DFT results

| Formula | Space group | Case | Theory | Remark | ΔEf [eV] |
|---|---|---|---|---|---|
| tetragonal Cd7Se5Te2 | I-4m2 | neutral missing Cd atom (site 4 of 4), pure-element reservoirs, 28-atom supercell | HSE06 | doubtful: it includes the strain energy of another functional's geometry | 2.6 |
| Mg7TiH16 | Fm-3m | neutral Mg interstitial, 24-atom cell, from the pure elements | LDA | doubtful: it includes the strain energy of another functional's geometry | 3.4 |
| tetragonal ScPdAuAg | I-4m2 | neutral H in an interstitial position, pure-element reservoirs, 32-atom supercell | PET-OMat-S (machine-learned potential) | - | 0.3 |
| orthorhombic ordered Hf0.75Zr0.25Ru | Pmmm | neutral missing Hf atom (site 2 of 2), pure-element reservoirs, 32-atom supercell | TM | doubtful: it includes the strain energy of another functional's geometry | 4.7 |
| hexagonal MgRh6Si4 | P-6m2 | neutral missing Rh atom (4-fold site), pure-element reservoirs, 33-atom supercell | optB86b-vdW | doubtful: it includes the strain energy of another functional's geometry | 1.8 |
| HfCoAl | P31m | neutral Co vacancy (6-fold site), 27-atom cell, from the pure elements | HSE06 | doubtful: it includes the strain energy of another functional's geometry | 0.2 |
| cubic CuInAl4O8 | F-43m | neutral Cu on the Al site, pure-element reservoirs, 56-atom supercell | r2SCAN | - | 5.1 |
| monoclinic Zr2Ta2WC5 | Cm | neutral missing Zr atom (site 2 of 2), pure-element reservoirs, 30-atom supercell | PBEsol | - | 6.5 |